Computed values

rev-vdW-DF2 predicts that the (100) surface of RhAl (Pm-3m) (outer planes as cut: Al/Rh/Al/Rh at depths of 0.0/1.5/3.0/4.5 Å) (remark: not checked against measurements) has a specific surface energy (at mid-range chemical potentials) of 2.82 J/m², a specific surface energy (Al-poor limit) of 3.65 J/m² and a specific surface energy (Al-rich limit) of 1.99 J/m².
r2SCAN on r2SCAN+rVV10 geometries gives a free-standing (100) film of 6 cation layers cut from antipolar orthorhombic (Pbca) ZrO2 (indexed on a 10.1 × 5.3 × 5.1 Å cell, with 1 × (O replaced by 2 Cl) on each face per 27 Å² cell) (remark: not checked against measurements) a specific surface energy (mean of both faces, relative to the crystal and free HCl and H2O at 0 K) of 1.01 J/m², an E_rel w.r.t. bulk monoclinic P21/c, HCl(g) and H2O(g) at 0 K of 321.6 meV per cation, a total energy of the corresponding bulk phase relative to the bulk m-phase (P21/c) of 39.8 meV per cation, a ΔE per O → 2 Cl exchange vs. the bare slab (HCl in, H2O out, negative if favorable) of -1.446 eV and a magnitude of the vacuum-level step across the film of 0.00 eV.
LDA on r2SCAN+rVV10 geometries predicts that a substrate-free HfO2 film with a thickness of 8 cation layers, cut parallel to the (110) plane of the polar Pca21 crystal (biaxially strained by -1.5%, bare surfaces, polar axis [001]) (remark: not checked against measurements) has a specific surface energy (mean of both faces, relative to the equally strained crystal) of 1.96 J/m², an energy difference ΔE relative to the undeformed monoclinic (P21/c) bulk crystal of 590.2 meV per cation, an E_bulk(parent crystal, same strain) − E_bulk(monoclinic P21/c, unstrained) of 48.9 meV per cation and a magnitude of the vacuum-level step across the film of 0.01 eV.
r2SCAN+rVV10 gives a freestanding (110)-oriented tetragonal Hf0.5Zr0.5O2 (P42/nmc) thin film with a thickness of 6 cation layers (cations ordered in alternating Hf and Zr planes, 4 H2O added to each face of the 26 Å² surface cell, Miller indices for a 3.6 × 3.6 × 5.2 Å cell) (remark: this method missed its lab check) a specific surface energy (mean of both faces, relative to the crystal and free H2O at 0 K) of -1.17 J/m² and a total-energy change on adsorption per H2O added to the pristine slab (negative if stabilizing) of -1.378 eV.
r2SCAN+rVV10 gives an unsupported (11-20) nanosheet of 10 cation layers taken from the wurtzite polymorph of AlN (P6_3mc) (with 3 adsorbed H2O per face in a 27 Å² surface unit cell) (remark: this method missed its lab check) a specific surface energy (mean of both faces, relative to the crystal and free H2O at 0 K) of -2.42 J/m² and a total-energy change on adsorption per H2O added to the pristine slab (negative if stabilizing) of -2.870 eV.
r2SCAN+rVV10 on rescaled PBEsol geometries predicts that a (112)-oriented surface of Al3Sc (L12 structure, unreconstructed, vicinal to (111), second lowest-energy edge termination in PBEsol at midway chemical potentials, whose least coordinated atom is Al with 7 neighbours, with 0.33 fewer Sc atoms per period than the crystal and its terraces would have) (remark: not checked against measurements) has a specific surface energy (chemical potentials midway between the pure elements' limits) of 1.80 J/m².
r2SCAN+rVV10 gives a free-standing fluorite (Fm-3m) CeO2(110) slab with 8 cation layers (zero adsorbate coverage) (remark: not checked against measurements) a specific surface energy (mean of both faces) of 1.44 J/m², an energy relative to the bulk cubic (fluorite, Fm-3m) phase of 466.2 meV per cation and a magnitude of the vacuum-level step across the film of 0.00 eV.
r2SCAN+rVV10 gives a freestanding (210) film of orthorhombic TiO2 (brookite, space group Pbca) with a thickness of 2 cation layers (indices in the a, b, c = 9.2, 5.4, 5.1 Å setting, adsorbate-free) (remark: not checked against measurements) a specific surface energy (mean of both faces) of 0.99 J/m² and a magnitude of the vacuum-level step across the film of 0.00 eV.
LDA on r2SCAN+rVV10 geometries predicts that an unsupported (10-10) nanosheet of 6 cation layers taken from the wurtzite polymorph of GaN (P6_3mc) (2×1 supercell, 3 HF adsorbed on each surface per 33 Å² cell) (remark: not checked against measurements) has a specific surface energy (mean of both faces, relative to the crystal and free HF at 0 K) of -1.21 J/m², an excess energy over bulk wurtzite (space group P63mc) and isolated HF at 0 K of -207.7 meV per cation and a total-energy change on adsorption per HF added to the pristine slab (negative if stabilizing) of -2.148 eV.
r2SCAN+rVV10 predicts that the 8-cation-layer free-standing (100) slab of NaCl-type MgO (Fm-3m) (2×2 supercell, 1 NH3 adsorbed on each surface per 35 Å² cell) (remark: not checked against measurements) has a specific surface energy (mean of both faces, relative to the crystal and free NH3 at 0 K) of 1.01 J/m² and an energy relative to the bulk rock salt (Fm-3m) phase and free NH3 at 0 K of 137.6 meV per cation.
r2SCAN+rVV10//rev-vdW-DF2 gives a (210)-oriented surface of TiSi (Pnma, no. 62) (outer planes as cut: Ti2/Si2/Si2/Ti2 at depths of 0.0/0.1/1.8/1.9 Å, axes: 6.5 × 3.6 × 5.0 Å) (remark: not checked against measurements) a specific surface energy of 2.82 J/m².
RPBE//rev-vdW-DF2 gives the (100) surface of CuAl (C2/m) (outer planes as cut: AlCu/Cu/Al/Al at depths of 0.0/1.1/1.2/1.5 Å, axes: 12.1 × 4.1 × 6.9 Å) (remark: not checked against measurements) a specific surface energy of 1.60 J/m².
Measurements on Al (Fm-3m) find a mean surface energy of 1.08 J/m² (at the melting point). RPBE on rescaled PBEsol geometries gives a (301)-oriented surface of Al (Fm-3m, no. 225) (miscut from (100), without reconstruction) (remark: not checked against measurements) a specific surface energy of 0.94 J/m².
RPBE//rev-vdW-DF2 predicts that a (110)-oriented surface of PdAl (P2_13, no. 198) (outer planes as cut: AlPd/Pd/Pd/AlPd at depths of 0.0/0.7/1.0/1.7 Å) (remark: not checked against measurements) has a specific surface energy (at mid-range chemical potentials) of 1.53 J/m².